Simulation summary

| crystal | case | method | remark | result |
|---|---|---|---|---|
| pristine p(2×2)-reconstructed Ge(100) with buckled dimers | S atom (bonded to H and C, and to Ge of the surface) of intact adsorbed EtSH, θ = 0.78 nm⁻² | r2SCAN ΔSCF on r2SCAN+rVV10 geometries | not checked against measurements | initial-state part of the S 2p3/2 shift (relative to S bonded to H and C in gaseous EtSH) 2.50 eV |
| OH- and H-passivated Si(100)-2×1 (one of each per dimer, OH lining one side of the row and H the other) | S atom (in F4S, which has no bond to the surface; bonded to 4 F) of reacted SF6 (split into F4S (with no bond to the surface) and 2 × F (on Si)), θ = 0.85 nm⁻² | r2SCAN ΔSCF on r2SCAN+rVV10 geometries | not checked against measurements; other products may be lower | initial-state contribution to the S 2p3/2 core-level shift relative to S bonded to 6 F in gas-phase SF₆ -3.68 eV |